Calculated properties

CaMg2N2 (#164) by DFT-PBE -> hole mass (harmonic mean over directions) 0.457 m_e
CaCN2 (R-3m), at 8 GPa by DFT-r2SCAN -> hole mass (harmonic mean over directions) 0.788 m_e
ordered In0.5Al0.5P (#115) by GLLB-SC -> hole mass (harmonic mean over directions) 0.302 m_e
wurtzite SiC, under +2.25% shear between [0001] and [11-20] by DFT-PBE -> hole mass (harmonic mean over directions) 0.683 m_e, energy relative to the unstrained cell 2.512 meV/atom, shear stress 3.405 GPa [measured: SiC (6H, P63mc): hole mass 1 m_e (p-type, Hall measurements)]
wurtzite AlN (#186) by r2SCAN+D3(BJ) -> hole mass (harmonic mean over directions) 0.710 m_e
rhombohedral Al4C3 (R-3m), at 15 GPa by DFT-PBEsol -> hole mass (harmonic mean over directions) 0.803 m_e, shear modulus (Hill average) 126.4 GPa, Young's modulus (Hill average) 318.6 GPa, elastic constant C11 408.4 GPa, elastic constant C12 178.3 GPa
CdZn3O4 (P-43m) by DFT-PBEsol (remark: doubtful: the gap is so narrow that the bands may be inverted) -> hole mass (harmonic mean over directions) 0.176 m_e
antifluorite Rb2Se by DFT-PBEsol (remark: doubtful) -> hole mass (harmonic mean over directions) 2.359 m_e
InB3N4 (#215), +1.5% (001) biaxial strain by GFN1-xTB (tight binding) -> hole mass (harmonic mean over directions) 1.096 m_e, energy relative to the unstrained cell 4.394 meV/atom, mean in-plane stress, positive in tension 5.667 GPa
rock-salt SrSe (Fm-3m) by DFT-PBE -> hole mass (harmonic mean over directions) 0.435 m_e, shear modulus (Hill average) 27.13 GPa, Young's modulus (Hill average) 66.75 GPa, elastic constant C11 93.02 GPa, elastic constant C12 15.33 GPa
ordered Sc0.5Al0.5N (#123), -1% [110] uniaxial strain by DFT (LDA) -> hole mass (harmonic mean over directions) 0.257 m_e
Ga3P2As (#119) by DFT-r2SCAN -> hole mass (harmonic mean over directions) 0.194 m_e
Ga2InN3 (#119) by TASK -> hole mass (harmonic mean over directions) 0.332 m_e
SrCaZnN2 (#63) by optB88-vdW (remark: doubtful) -> hole mass (harmonic mean over directions) 0.823 m_e
ordered Sc0.5In0.5N (#160) by r2SCAN+rVV10 -> hole mass (harmonic mean over directions) 0.920 m_e
LiO3Br (#160) by PBE+D3 -> hole mass (harmonic mean over directions) 1.347 m_e
ScAgSe2 (#164), +0.75% (0001) biaxial strain by DFT (LDA) -> hole mass (harmonic mean over directions) 0.230 m_e
NaCl-type LiI, +0.75% (001) biaxial strain by DFT (LDA) -> hole mass (harmonic mean over directions) 0.742 m_e, energy relative to the unstrained cell 0.433 meV/atom, mean in-plane stress, positive in tension 0.392 GPa
ordered NaBr0.25Cl0.75 (#221) by DFT-PBE -> hole mass (harmonic mean over directions) 1.185 m_e
Na2HgO2 (I4/mmm), -3% biaxial strain in the (001) plane by PBE+D3 (remark: doubtful) -> hole mass (harmonic mean over directions) 1.866 m_e
antifluorite Li2Se (Fm-3m) by LDA+SOC -> hole mass (harmonic mean over directions) 0.536 m_e
half-Heusler TiNiSn, external pressure of 5 GPa by DFT-r2SCAN -> hole mass (harmonic mean over directions) 0.852 m_e
K3IO (Pm-3m) by DFT (LDA) -> hole mass (harmonic mean over directions) 1.096 m_e
zincblende CdTe, external pressure of 3 GPa by DFT-PBE -> hole mass (harmonic mean over directions) 0.159 m_e [measured: CdTe (F-43m) at ambient pressure: hole mass 0.72 m_e]